DFT results

Q: What does r²SCAN give for an In atom (bonded to 5 O; 3.79 Å from the defect) at interstitial H (charge -1; as a hydroxyl; nearest metals Zn at 2.4 Å, In at 2.5 Å, In at 2.5 Å, In at 2.6 Å and Ga at 2.9 Å) in InGaZnO$_{4}$ (amorphous, low density, 5.53 g/cm³) (remark: such values missed their lab check, which had only other elements; a learned potential made the glass; it may ionize in a larger cell; metals trap two of the electrons, and in HSE06 such forms are almost never as stable as charge +1)?
A: The C_Q(¹¹⁵In) is 160 MHz and the quadrupolar asymmetry parameter η$_{Q}$ is 0.76.

Task: estimate the optB88-vdW//r2SCAN+rVV10 result for the reaction Ta(NtBu)(NMe2)3 → TaC10H27N4* (in which the surface's N-Si bond parts; Ta(NtBu)(NMe2)3 = (tert-butylimido)tris(dimethylamido)tantalum) on a-Si$_{3}$N$_{4}$ with an areal density of 4.3 per nm² for NH$_{2}$ and 4.3 per nm² for NH (supercell area of 1.16 nm²) (remark: r2SCAN+rVV10 missed its lab check on barriers; its edge-sharing tetrahedra may be unusually reactive; one patch of a glass that a learned potential made; the slab has a lower form).
Answer: energy of the transition state with respect to the separated reactants -0.08 eV